At the GGA-PBEsol level, Sr2PdCuN (No. 123) shows an elastic constant C33 of 198.3 GPa, an elastic constant C44 of 25.89 GPa, a Drude plasma energy (mean over directions) of 2.092 eV, a Drude plasma energy (in the basal plane) of 1.750 eV, a Drude plasma energy (along c) of 2.647 eV and a resistivity times mean free path, ρλ (mean over directions) of 41.47 10⁻¹⁶ Ω m². At the GGA-PBEsol level, Nb3W2 (No. 166) shows an elastic constant C33 of 282.1 GPa, an elastic constant C44 of 87.83 GPa, a Poisson's ratio (Hill average) of 0.367, a longitudinal speed of sound in a polycrystal of 5.008 km/s, a transverse speed of sound in a polycrystal of 2.293 km/s and an elastic Debye temperature of 301.2 K. At the GGA-PBEsol level, LaCo2SiGe (I4mm) shows an elastic constant C33 of 153.8 GPa, an elastic constant C44 of 99.98 GPa, a Poisson's ratio (Hill average) of 0.258, a longitudinal speed of sound in a polycrystal of 5.532 km/s, a transverse speed of sound in a polycrystal of 3.161 km/s and an elastic Debye temperature of 414.6 K. According to GGA-PBEsol, ScSb2InO6 (No. 146) has an elastic constant C33 of 60.01 GPa, an elastic constant C44 of 21.41 GPa, a highest zone-centre vibration of the computed cell of 685.4 cm⁻¹, a Poisson's ratio (Hill average) of 0.221, a longitudinal speed of sound in a polycrystal of 3.815 km/s and a transverse speed of sound in a polycrystal of 2.282 km/s.